Computed values

r2SCAN+rVV10 shifted to the HSE06 gap predicts that BiCdO2I in No. 11 has a RI at 589 nm (along b) of 2.34, a n (λ = 589 nm, E at 49° to c) of 2.39 and a refractive index for 589 nm light polarised at an angle of 40° to the a-axis of 2.48.
r2SCAN+rVV10 shifted to the HSE06 gap gives Sr2AgN in R3m a n⊥c (λ = 589 nm) of 1.75 and an index of refraction for c-polarized light (589 nm) of 4.65.
r2SCAN+rVV10 shifted to the HSE06 gap predicts that Ga2SnBr6 in No. 146 has a n⊥c (λ = 589 nm) of 2.18 and an index of refraction for c-polarized light (589 nm) of 2.24.
r2SCAN shifted to the HSE06 gap gives RbNp(PO4)2 in C2/m a n (λ = 589 nm, E at 12° to c) of 1.74, a RI at 589 nm (along b) of 1.75 and a refractive index for 589 nm light polarised at an angle of 17° to the a-axis of 1.80.